Computed values

With DFT (LDA), we obtain for a Si atom occupying a S lattice site (Si_S) (site 3 of 3) in monoclinic PdTa₂S₆ (space group C2/m) (1 in 18) a density of states within about 0.4 eV of the Fermi level of 0.219 states/eV per atom.
Calculations on orthorhombic Pt₆Co₅W (space group Cmmm) with r2SCAN+rVV10 yield a density of states within about 0.4 eV of the Fermi level of 0.693 states/eV per atom, a spin polarisation near the Fermi level of -39.89 % and a largest spin moment on one atom of 2.192 μB.
Calculations on monoclinic Rh₄RuV (space group P2/m) with WC yield a density of states within about 0.4 eV of the Fermi level of 1.037 states/eV per atom.
Calculations on monoclinic Fe₂YLaCGe₂ (space group Cm) with DFT (PBEsol) yield a density of states within about 0.4 eV of the Fermi level of 0.565 states/eV per atom.
With DFT (r2SCAN), we obtain for a 2D sheet of TaPt₃TeSe₇ a density of states within about 0.4 eV of the Fermi level of 0.402 states/eV per atom.
Calculations on a neutral Pt monovacancy (V_Pt) (8-fold site) in triclinic Pt₃Mg₅ (space group P1̄) (32-atom cell) with DFT (r2SCAN) yield a density of states within about 0.4 eV of the Fermi level of 0.332 states/eV per atom.
Calculations on orthorhombic IrTiSi (space group Pnma) with vdW-DF-C09 yield a density of states within about 0.4 eV of the Fermi level of 0.643 states/eV per atom.
With r2SCAN+SOC, we obtain for tetragonal Mo₄Ta₃Ti (space group P4/mmm) a density of states within about 0.4 eV of the Fermi level of 0.987 states/eV per atom.
Calculations on monoclinic Mo₃NbS₃Se₅ (space group Cm) with r2SCAN+rVV10 (remark: doubtful: the average over energy may be far from the value at the Fermi level itself, and can even change the other way) yield a density of states within about 0.4 eV of the Fermi level of 0.313 states/eV per atom.
Calculations on a F atom occupying a B lattice site (F_B) in trigonal Rh₉La₃B₂Sb (space group P3̄m1) (1 in 4) with DFT (r2SCAN) yield a density of states within about 0.4 eV of the Fermi level of 0.682 states/eV per atom.
With DFT (r2SCAN), we obtain for a neutral Ni-on-Fe antisite (next to 4 Fe, 4 Ni and 4 Pd) in Fe3PtPdNi3 (space group P4mm) (32-atom cell) a density of states within about 0.4 eV of the Fermi level of 0.772 states/eV per atom, a spin polarisation near the Fermi level of -63.60 %, a net spin moment of the cell of 45.77 μB and a largest spin moment on one atom of 3.267 μB.
Calculations on tetragonal Zn₂CuPd₉ (space group P4/mmm) with HISS yield a density of states within about 0.4 eV of the Fermi level of 0.591 states/eV per atom.